bare (0001) β-Si3N4, N atom (bonded to 3 Si) of intact adsorbed trisilylamine, coverage 0.67 per nm² by PBEsol ΔSCF on r²SCAN+rVV10 geometries (remark: its lab check passed, but had no case like this; the surface is metastable, as it has a lower form; at best metastable, as a reacted form is lower) -> core-level N 1s binding energy (from the vacuum level of the adsorbate-free surface, calibrated to one measured line) 404.48 eV, core-level N 1s binding-energy shift (relative to the substrate's own line) 1.67 eV
amorphous SiO2 surface at a coverage of 4.1 F atoms per nm², N atom (bonded to 2 C and Hf, and to Si of the surface) of intact adsorbed Hf(NEt2)4, coverage 0.69 per nm² by HSE06 ΔSCF on r²SCAN+rVV10 geometries (remark: its lab check passed, but had no case like this; one small patch, and a learned potential made the glass; the surface is metastable, as it has a lower form) -> core-level N 1s binding energy (from the vacuum level of the adsorbate-free surface, calibrated to one measured line) 404.86 eV